{"formula": "CoSe", "sg": "P-3m1", "xc": "HSE06 hybrid DFT", "density of states within about 0.4 eV of the Fermi level [states/eV per atom]": 0.650}
{"formula": "Sn2Pt3S3Se7", "sg": "P3m1", "case": "neutral Se vacancy (site 3 of 7), 45-atom cell", "xc": "rVV10", "density of states within about 0.4 eV of the Fermi level [states/eV per atom]": 0.206}
{"formula": "Pd6ZrSi4", "sg": "P-6m2", "case": "Ni atom occupying a Pd lattice site (4-fold site), 1 out of 18", "xc": "r2SCAN meta-GGA", "density of states within about 0.4 eV of the Fermi level [states/eV per atom]": 0.382}
{"formula": "Co2PtAl3", "sg": "P2/m", "xc": "r2SCAN+rVV10", "density of states within about 0.4 eV of the Fermi level [states/eV per atom]": 0.418}
{"formula": "PdSrPO5", "sg": "C2/c", "xc": "SCAN", "density of states within about 0.4 eV of the Fermi level [states/eV per atom]": 0.457}
{"formula": "Al2Zn3Ag2", "sg": "C2/m", "xc": "r2SCAN+D4", "density of states within about 0.4 eV of the Fermi level [states/eV per atom]": 0.294}
{"formula": "Pt5Pd2Zn", "sg": "C2/m", "case": "neutral Pt vacancy (next to 4 Pd, 6 Pt and 2 Zn), 32-atom cell", "xc": "r2SCAN meta-GGA", "density of states within about 0.4 eV of the Fermi level [states/eV per atom]": 0.967}
{"formula": "V2W2S7Se", "sg": "Cm", "case": "neutral vanadium vacancy (site 1 of 2), periodic cell with 24 atoms", "xc": "BEEF-vdW", "remark": "doubtful: the cell, or its vacuum, may be too small for this result", "density of states within about 0.4 eV of the Fermi level [states/eV per atom]": 0.248, "spin polarisation near the Fermi level [%]": -0.65, "net spin moment of the cell [μB]": 0.883, "largest spin moment on one atom [μB]": 0.382}
{"formula": "SnSTe", "sg": "Pmc2_1", "xc": "TASK", "density of states within about 0.4 eV of the Fermi level [states/eV per atom]": 0.116}
{"formula": "Bi2Pd4Sr", "sg": "I4/mcm", "xc": "DFT-LDA", "density of states within about 0.4 eV of the Fermi level [states/eV per atom]": 0.513}
{"formula": "CdNaK2F6", "sg": "I4/m", "xc": "r2SCAN meta-GGA", "remark": "doubtful: the average over energy may be far from the value at the Fermi level itself, and can even change the other way", "density of states within about 0.4 eV of the Fermi level [states/eV per atom]": 0.537}
{"formula": "Zn11CoMg", "sg": "P-1", "xc": "mBEEF", "density of states within about 0.4 eV of the Fermi level [states/eV per atom]": 0.326}
{"formula": "Fe5Co2Ni", "sg": "R3m", "case": "Mn substituting for Fe (site 2 of 5), 1 in 20", "xc": "DFT (PBEsol)", "density of states within about 0.4 eV of the Fermi level [states/eV per atom]": 1.067, "spin polarisation near the Fermi level [%]": -40.92, "net spin moment of the cell [μB]": 68.01, "largest spin moment on one atom [μB]": 2.895}
{"formula": "Sn3ZrSe8", "sg": "P2/m", "xc": "HISS", "remark": "doubtful", "density of states within about 0.4 eV of the Fermi level [states/eV per atom]": 0.016}
{"formula": "Cu3AsSe4", "sg": "Pmn2_1", "case": "neutral Cu vacancy (site 1 of 2), periodic cell with 32 atoms", "xc": "DFT (PBEsol)", "density of states within about 0.4 eV of the Fermi level [states/eV per atom]": 0.383}
{"formula": "NbTa2Hf3N6", "sg": "P3m1", "case": "neutral Nb on the Hf site (site 2 of 3), periodic cell with 48 atoms", "xc": "r2SCAN+SOC", "density of states within about 0.4 eV of the Fermi level [states/eV per atom]": 0.282}